Task: estimate the r2SCAN result for monoclinic Zn3Hg2Te5 (space group Cm, #8).
Answer: effective mass of electrons 0.06 m₀

Q: What does MACE-MPA-0 (machine-learned potential) give for cubic Al2Rh6B (space group Fm-3m, #225)?
A: The longitudinal sound velocity vl (polycrystalline) is 5.850 km s⁻¹, the polycrystalline transverse sound velocity is 2.898 km s⁻¹ and the Debye characteristic temperature from elastic data is 405.8 K.

Task: estimate the HSE06 result for triclinic Co2Se2BrCl (space group P-1, #2).
Answer: calculated energy gap 2.01 eV

Task: estimate the r2SCAN result for a neutral O vacancy (4-fold site) in tetragonal Ti2LaSrO6 (space group I-42m, #121) (40-atom cell).
Answer: D(E) averaged from about 0.4 eV below to about 0.4 eV above EF 0.321 states/eV per atom

Task: estimate the PBEsol result for a neutral Al-on-Cu antisite defect (next to 8 Cu) in orthorhombic Al2Cu5V (space group Pmmm, #47) (32-atom cell).
Answer: D(E) averaged from about 0.4 eV below to about 0.4 eV above EF 0.468 states/eV per atom, net spin magnetization integrated over the cell 0.000 μ_B and maximum local spin moment 0.868 μ_B

Q: What does r2SCAN give for Sr2Au4InSi3 (space group P-4m2)?
A: The D(E) averaged from about 0.4 eV below to about 0.4 eV above EF is 0.367 states/eV per atom.

Q: What does HSE06 give for the (010) surface of GeSiC (space group Cm) (6.6 Å film)?
A: The electron work function is 4.60 eV.

Task: estimate the TM result for a neutral Co-on-Al antisite defect (12-fold site) in tetragonal Al5CoHf (space group P4/mmm, #123) (28-atom cell, from the pure elements) (remark: doubtful: it includes the strain energy of another functional's geometry).
Answer: formation enthalpy -0.43 eV

Task: estimate the r2SCAN result for the neutral N interstitial in tetragonal Ga2ZnIr4Fe (space group P4/mmm, #123) (32-atom cell).
Answer: D(E) averaged from about 0.4 eV below to about 0.4 eV above EF 0.248 states/eV per atom, spin polarisation near the Fermi level 12.92 %, net spin magnetization integrated over the cell 16.46 μ_B and maximum local spin moment 3.409 μ_B

Task: estimate the PBEsol result for a neutral N vacancy (site 2 of 4) in monoclinic Al3Ga5N4P4 (space group Pm, #6) (32-atom cell, from the pure elements).
Answer: formation enthalpy 2.27 eV

Q: What does r2SCAN give for a tetragonal CuIrTi4(110) slab (space group P4/mmm, #123) (4.2 Å film)?
A: The surface energy per unit area is 2.13 J m⁻².

Task: estimate the HSE06 result for an orthorhombic Hg3Cd2S3Se2(010) slab (space group Imm2, #44) (8.5 Å film).
Answer: ionization potential (IP) 6.03 eV